Mg$_2$Pd$_9$Cu (#123) by r2SCAN => elastic stiffness constant C$_{11}$ 186 GPa, elastic stiffness constant C$_{12}$ 136 GPa, elastic stiffness constant C$_{13}$ 138 GPa, elastic stiffness constant C$_{33}$ 188 GPa, elastic stiffness constant C$_{44}$ 68.7 GPa, elastic stiffness constant C$_{66}$ 65.0 GPa
CaNiRu (#74) by r2SCAN => interband imaginary permittivity ε″ at 3 eV 11, interband imaginary permittivity ε″ at 5 eV 6.3
Zr$_2$RhSi (#38) by r2SCAN => Zr 4d projected DOS at the Fermi level (states/eV per Zr atom) 1.04, Rh 4d projected DOS at the Fermi level (states/eV per Rh atom) 0.61, Si 3p projected DOS at the Fermi level (states/eV per Si atom) 0.25
CaAuInAl (#38) by r2SCAN => elastic stiffness constant C$_{11}$ 110 GPa, elastic stiffness constant C$_{12}$ 64.1 GPa, elastic stiffness constant C$_{13}$ 32.0 GPa, elastic stiffness constant C$_{22}$ 131 GPa, elastic stiffness constant C$_{23}$ 46.8 GPa, elastic stiffness constant C$_{33}$ 114 GPa
C$_{14}$H$_{13}$NO (#7) by r2SCAN+rVV10 => mean Bader charge on carbon atoms 0.03 e, mean Bader charge on hydrogen atoms 0.16 e, mean Bader charge on oxygen atoms -1.23 e, mean Bader charge on nitrogen atoms -1.23 e
BaSi$_6$ON$_8$ (#44) by r2SCAN => B$_0$ 180 GPa
Ti$_4$SiC$_2$ (#63) by r2SCAN => avg. Bader vol. (Ti) 9.8 Å3, avg. Bader vol. (Si) 22.4 Å3, avg. Bader vol. (C) 13.5 Å3
AuSn4Sb2 (C2/m) by r2SCAN+rVV10 => first-neighbor distance r(Au–Sn) 2.66 Å, first-neighbor distance r(Sn–Sb) 2.86 Å
ScZrCSe (#187) by r2SCAN => real dielectric function ε$_1$(633 nm) 7.6, ε$_2$ at 633 nm 9.4
BaCuZnGa (R3m) by r2SCAN => principal EFG component V$_{zz}$ at the Ga site 2.83 ×10²¹ V/m², electric field gradient asymmetry η at the gallium nucleus 0.00, magnitude of the Ga quadrupole coupling constant 11.7 MHz, highest Ga NQR frequency 5.85 MHz
CsPOS$_2$ (#71) by r2SCAN+rVV10 => ΔH$_f$ -1.36 eV/atom
Ba$_{12}$Ga$_3$O$_4$ (#204) by r2SCAN+rVV10 => principal EFG component V$_{zz}$ at the Ba site -14.8 ×10²¹ V/m², electric field gradient asymmetry η at the barium nucleus 0.51, magnitude of the Ba quadrupole coupling constant 84.7 MHz, highest Ba NQR frequency 44.2 MHz, principal EFG component V$_{zz}$ at the Ga site -2.18 ×10²¹ V/m², electric field gradient asymmetry η at the gallium nucleus 0.44